Computed values

compound & system & theory & remark & result \\
\hline
the gas-phase oxidative addition Mo(CH2CHCHCH2)2 + H2O → MoH(CH2CHCHCH2)2(OH) & - & PBE0-D3(BJ)//ωB97X-D3(BJ) & the same calculation in ωB97M-V missed its lab check on transition metals' reaction enthalpies & molar reaction enthalpy ΔrH at T = 298 K -97.1 kJ mol⁻¹ \\
gas-phase ligand exchange Ir(cod)Cp + AlH3 → IrH(cod) + AlH2Cp & cod: 1,5-cyclooctadiene & ωB97M-V//ωB97X-D3(BJ) & not checked against measurements & molar reaction enthalpy ΔrH at T = 298 K 152.8 kJ mol⁻¹; Gibbs free energy change for the reaction at 100 °C and 1 bar 134.8 kJ mol⁻¹; Gibbs free energy change for the reaction at 200 °C and 1 bar 129.8 kJ mol⁻¹; Gibbs free energy change for the reaction at 300 °C and 1 bar 124.8 kJ mol⁻¹; Gibbs free energy change for the reaction at 400 °C and 1 bar 119.7 kJ mol⁻¹ \\
protonolysis reaction B(CH3)(NH2)2(g) + NH3(g) → B(NH2)3(g) + CH4(g) & - & r2SCAN-D4//ωB97X-D3(BJ) & - & molar reaction enthalpy ΔrH at T = 298 K -73.7 kJ mol⁻¹ \\
gas-phase protolysis MoCp2Cl2 + CH3OH → Mo(CH3O)Cp2Cl + HCl & - & ωB97M-V//ωB97X-D3(BJ) & this method missed its lab check on transition metals' reaction enthalpies & molar reaction enthalpy ΔrH at T = 298 K 67.4 kJ mol⁻¹; Gibbs free energy change for the reaction at 100 °C and 1 bar 80.6 kJ mol⁻¹; Gibbs free energy change for the reaction at 200 °C and 1 bar 83.9 kJ mol⁻¹; Gibbs free energy change for the reaction at 300 °C and 1 bar 87.0 kJ mol⁻¹; Gibbs free energy change for the reaction at 400 °C and 1 bar 89.9 kJ mol⁻¹ \\
gas-phase protolysis Sc(Me-amd)3 + CH3OH → Sc(Me-amd)2(CH3O) + HMe-amd & HMe-amd: N,N'-dimethylacetamidine, Me-amd: N,N'-dimethylacetamidinate & PBE0-D3(BJ)//ωB97X-D3(BJ) & the same calculation in ωB97M-V missed its lab check on transition metals' reaction enthalpies & molar reaction enthalpy ΔrH at T = 298 K 2.7 kJ mol⁻¹ \\
gas-phase protolysis Cu(iPr-amd) + H2O2 → Cu(OOH) + HiPr-amd & HiPr-amd: N,N'-diisopropylacetamidine, iPr-amd: N,N'-diisopropylacetamidinate & PW6B95-D3(BJ)//ωB97X-D3(BJ) & the same calculation in ωB97M-V missed its lab check on transition metals' reaction enthalpies & molar reaction enthalpy ΔrH at T = 298 K 45.6 kJ mol⁻¹ \\
the gas-phase oxidative addition MoHCp(CO)2 + HCl → MoH2CpCl(CO)2 & - & r2SCAN-D4//ωB97X-D3(BJ) & the same calculation in ωB97M-V missed its lab check on transition metals' reaction enthalpies & molar reaction enthalpy ΔrH at T = 298 K -128.5 kJ mol⁻¹ \\
protonolysis reaction Al(CH3)2(NH2)(g) + NH3(g) → Al(CH3)(NH2)2(g) + CH4(g) & - & PW6B95-D3(BJ)//ωB97X-D3(BJ) & - & molar reaction enthalpy ΔrH at T = 298 K -91.0 kJ mol⁻¹ \\
the gas-phase addition OsO4 + CH3OH → OsO3(CH3O)(OH) & - & ωB97M-V//ωB97X-D3(BJ) & not checked against measurements & molar reaction enthalpy ΔrH at T = 298 K 62.1 kJ mol⁻¹; Gibbs free energy change for the reaction at 100 °C and 1 bar 120.1 kJ mol⁻¹; Gibbs free energy change for the reaction at 200 °C and 1 bar 135.9 kJ mol⁻¹; Gibbs free energy change for the reaction at 300 °C and 1 bar 151.4 kJ mol⁻¹; Gibbs free energy change for the reaction at 400 °C and 1 bar 166.8 kJ mol⁻¹ \\
the gas-phase protolysis AlHF2 + H2 → AlH2F + HF & - & PBE0-D3(BJ)//ωB97X-D3(BJ) & - & molar reaction enthalpy ΔrH at T = 298 K 166.2 kJ mol⁻¹ \\
the gas-phase protolysis WCl6 + H2O2 → W(OOH)Cl5 + HCl & - & ωB97M-V//ωB97X-D3(BJ) & this method missed its lab check on transition metals' reaction enthalpies & molar reaction enthalpy ΔrH at T = 298 K -29.3 kJ mol⁻¹; Gibbs free energy change for the reaction at 100 °C and 1 bar -28.0 kJ mol⁻¹; Gibbs free energy change for the reaction at 200 °C and 1 bar -27.8 kJ mol⁻¹; Gibbs free energy change for the reaction at 300 °C and 1 bar -27.7 kJ mol⁻¹; Gibbs free energy change for the reaction at 400 °C and 1 bar -27.7 kJ mol⁻¹ \\
the gas-phase protolysis Ga(CH3O)F2 + CH3OH → Ga(CH3O)2F + HF & - & CCSD(T)//ωB97X-D3(BJ) & - & molar reaction enthalpy ΔrH at T = 298 K 18.2 kJ mol⁻¹ \\
homogeneous gas reaction in which Ni(CO)3 oxidatively adds HF to afford NiHF(CO)3 & - & r2SCAN-D4//ωB97X-D3(BJ) & the same calculation in ωB97M-V missed its lab check on transition metals' reaction enthalpies; the path may end in a higher isomer of the product & molar reaction enthalpy ΔrH at T = 298 K 89.3 kJ mol⁻¹ \\
the gas-phase ligand exchange BCl3 + Si(CH3)3(N(CH3)2) → BCl2N(CH3)2 + SiCl(CH3)3 & - & PW6B95-D3(BJ)//ωB97X-D3(BJ) & not checked against measurements & molar reaction enthalpy ΔrH at T = 298 K -125.6 kJ mol⁻¹ \\
homogeneous gas reaction in which W(CO)5 oxidatively adds CH3OH to afford WH(CH3O)(CO)5 & - & PW6B95-D3(BJ)//ωB97X-D3(BJ) & the same calculation in ωB97M-V missed its lab check on transition metals' reaction enthalpies; the path may end in a higher isomer of the product & molar reaction enthalpy ΔrH at T = 298 K -16.0 kJ mol⁻¹ \\
formation of V(SiClF2)Cl3 from VCl4 and SiF2 via gas-phase insertion & - & PBE0-D3(BJ)//ωB97X-D3(BJ) & the same calculation in ωB97M-V missed its lab check on transition metals' reaction enthalpies & molar reaction enthalpy ΔrH at T = 298 K -127.9 kJ mol⁻¹ \\
the gas-phase protolysis AlCl3 + CH3CH2OH → Al(CH3CH2O)Cl2 + HCl & - & CCSD(T)//ωB97X-D3(BJ) & - & molar reaction enthalpy ΔrH at T = 298 K 11.9 kJ mol⁻¹ \\
the gas-phase ligand exchange RuF5 + SiH2I2 → RuF4I + SiH2FI & - & ωB97M-V//ωB97X-D3(BJ) & not checked against measurements & molar reaction enthalpy ΔrH at T = 298 K -169.8 kJ mol⁻¹; Gibbs free energy change for the reaction at 100 °C and 1 bar -171.7 kJ mol⁻¹; Gibbs free energy change for the reaction at 200 °C and 1 bar -172.3 kJ mol⁻¹; Gibbs free energy change for the reaction at 300 °C and 1 bar -172.8 kJ mol⁻¹; Gibbs free energy change for the reaction at 400 °C and 1 bar -173.3 kJ mol⁻¹ \\
homogeneous gas reaction in which Pt(CH3)2 oxidatively adds PH3 to afford PtH(CH3)2(PH2) & - & r2SCAN-D4//ωB97X-D3(BJ) & the same calculation in ωB97M-V missed its lab check on transition metals' reaction enthalpies; a species has a lower, rearranged form; strong spin-orbit coupling is left out; a species is a high-lying triplet, not what would really form & molar reaction enthalpy ΔrH at T = 298 K 25.4 kJ mol⁻¹ \\
gas-phase reaction CH2CCHNH2 → CHCCHNH + H2 & - & ωB97M(2)//PBE0-D3(BJ) & not checked against measurements & enthalpy change for the reaction at 298 K 118.1 kJ mol⁻¹ \\
gas-phase proton-transfer ligand exchange between CrO2Cl2 and (CH3)3CNH2 forming CrO2((CH3)3CNH)Cl + HCl & - & PBE0-D3(BJ)//ωB97X-D3(BJ) & the same calculation in ωB97M-V missed its lab check on transition metals' reaction enthalpies & molar reaction enthalpy ΔrH at T = 298 K -12.2 kJ mol⁻¹ \\
reaction Ir(C5H5)(cod) + CH3OH → Ir(CH3O)(cod) + C5H6 in the gas phase & cod: 1,5-cyclooctadiene & ωB97M-V//ωB97X-D3(BJ) & this method missed its lab check on transition metals' reaction enthalpies & molar reaction enthalpy ΔrH at T = 298 K 193.4 kJ mol⁻¹; Gibbs free energy change for the reaction at 100 °C and 1 bar 185.7 kJ mol⁻¹; Gibbs free energy change for the reaction at 200 °C and 1 bar 183.7 kJ mol⁻¹; Gibbs free energy change for the reaction at 300 °C and 1 bar 181.8 kJ mol⁻¹; Gibbs free energy change for the reaction at 400 °C and 1 bar 180.0 kJ mol⁻¹ \\
the gas-phase protolysis Ti(OH)F3 + H2O → Ti(OH)2F2 + HF & - & PW6B95-D3(BJ)//ωB97X-D3(BJ) & the same calculation in ωB97M-V missed its lab check on transition metals' reaction enthalpies & molar reaction enthalpy ΔrH at T = 298 K 42.3 kJ mol⁻¹ \\
gas-phase ligand exchange Ru(CH3)Cp(CO)2 + Zn(C2H5)2 → Ru(C2H5)Cp(CO)2 + Zn(C2H5)(CH3) & - & ωB97M-V//ωB97X-D3(BJ) & not checked against measurements & molar reaction enthalpy ΔrH at T = 298 K -16.7 kJ mol⁻¹; Gibbs free energy change for the reaction at 100 °C and 1 bar -17.4 kJ mol⁻¹; Gibbs free energy change for the reaction at 200 °C and 1 bar -17.6 kJ mol⁻¹; Gibbs free energy change for the reaction at 300 °C and 1 bar -17.7 kJ mol⁻¹; Gibbs free energy change for the reaction at 400 °C and 1 bar -17.9 kJ mol⁻¹ \\